Calculations on As substituting for S (site 3 of 6) in W2SnS6 in P3m1 (1 in 24) with PET-OMAD-S (machine-learned potential) (remark: doubtful: it includes the strain energy of another functional's geometry) yield a substitution energy of 1.55 eV.